- TaRu2In (space group P4/mmm), (110) surface, 9.0 Å film: HSEsol theoretical bandgap 0.00 eV
- Cs₂H₂Pd (space group Pnnm), (001) slab, t_film = 8.1 Å: r2SCAN+SOC theoretical bandgap 1.81 eV